Al3Ge2Mn3Si (Amm2, no. 38) was studied in r²SCAN (remark: doubtful), where its mh* (harmonic average over directions) equals 1.037 m_0.

Within GGA-PBEsol, InGa2Al2P5 (C222) (remark: doubtful: it relaxed to a cell whose proportions differ from the given one's by over 8%) is found to have a volume of 21.2 A^3/atom.

Within r²SCAN, Hf3Si4Ta3 (Amm2, no. 38) (-1% strain applied along the [100] axis) is found to have a D(E) averaged from about 0.2 eV below to about 0.2 eV above EF of 0.280 states/eV per atom, a strain energy of 1.155 meV/atom and a σ_uniaxial (tensile > 0) of -1.998 GPa.

Within r²SCAN, Co6Ge6Ti (P6/mmm, no. 191) (-3% strain applied along the [11-20] axis) is found to have a volume of 12.4 A^3/atom.